| formula | system | theory | result |
|---|---|---|---|
| the first transition state in the aqueous cleavage of the Si-N bond of Si(CH2SiH3)(OH)2-NHSiH3 (a cluster model of SiCN) by H2PO4⁻ | 3 further explicit waters, etchant at 1 mol/L, associative path; at this point: Si-O forms | B3LYP-D4/C-PCM | Si-N distance (bond to the leaving group) 1.865 Å; magnitude of the imaginary frequency 53 cm-1; Si-O distance (forming bond) 2.792 Å; angle between the forming bond and the bond to the leaving group 165 degrees |
| the sixth transition state in the aqueous cleavage of the Si-N bond of Si(NH2)2(OH)-NHSiH3 (a cluster model of silicon nitride) by OH⁻ | 4 further explicit waters, etchant at 1 mol/L, associative path; at this point: Si-N breaks | B3LYP-D4/C-PCM | Si-N distance (bond to the leaving group) 2.301 Å; magnitude of the imaginary frequency 109 cm-1 |
| the fourth transition state in the aqueous cleavage of the Si-N bond of Si(OSiH3)(NH2)2-NHSiH3 (a cluster model of silicon oxynitride) by HF2⁻ with NH4⁺ | 3 further explicit waters, etchant at 1 mol/L, its parts already together, associative path; at this point: 2 H transfers | B3LYP-D4/C-PCM | Si-N distance (bond to the leaving group) 1.964 Å; magnitude of the imaginary frequency 1006 cm-1 |
| the third transition state in the aqueous cleavage of the Si-N bond of SiF3-NHSiH3 (a cluster model of silicon nitride) by H3PO4 | 1 further explicit water, etchant at 1 mol/L, associative path; at this point: Si-O forms | B3LYP-D4/C-PCM | Si-N distance (bond to the leaving group) 1.927 Å; magnitude of the imaginary frequency 56 cm-1; Si-O distance (forming bond) 2.941 Å; angle between the forming bond and the bond to the leaving group 82 degrees |
| first transition state in the aqueous cleavage of the Si-N bond of SiF2-NH in the ring SiF2NH(SiH2NH)3 (a cluster model of silicon nitride) by water | 3 further explicit waters, in pure water, associative path; at this point: Si-O forms | B3LYP-D4/C-PCM | Si-N distance (bond to the leaving group) 1.706 Å; magnitude of the imaginary frequency 87 cm-1; Si-O distance (forming bond) 2.445 Å; angle between the forming bond and the bond to the leaving group 84 degrees |
| third transition state in the aqueous cleavage of the Si-N bond of Si(OSiH3)2(NH2)-NHSiH3 (a cluster model of silicon oxynitride) by F⁻ with NH4⁺ | 3 further explicit waters, etchant at 1 mol/L, its parts already together, associative path; at this point: Si-O forms | B3LYP-D4/C-PCM | Si-N distance (bond to the leaving group) 1.749 Å; magnitude of the imaginary frequency 69 cm-1; Si-O distance (forming bond) 2.594 Å; angle between the forming bond and the bond to the leaving group 84 degrees |
| the third transition state in the aqueous cleavage of the Si-N bond of Si(NH2)F2-NHSiH3 (a cluster model of silicon nitride) by H2PO4⁻ | 3 further explicit waters, etchant at 1 mol/L, associative path; at this point: H transfer | B3LYP-D4/C-PCM | Si-N distance (bond to the leaving group) 1.850 Å; magnitude of the imaginary frequency 874 cm-1 |
| the second transition state in the aqueous cleavage of the Si-N bond of SiF3-NHCH3 (a cluster model of SiCN) by HF2⁻ | 3 further explicit waters, etchant at 1 mol/L, associative path; at this point: 2 H transfers | B3LYP-D4/C-PCM | Si-N distance (bond to the leaving group) 1.782 Å; magnitude of the imaginary frequency 957 cm-1 |